## C4Mo3Ta (#221), using the TaV3C4 cell parameters
DFT (r2SCAN) results
isotropic shear modulus μ (Hill approximation): 241.4 GPa
E_Hill: 625.2 GPa
stiffness matrix element C11: 1048 GPa
stiffness matrix element C12: 237.8 GPa
stiffness matrix element C44: 168.4 GPa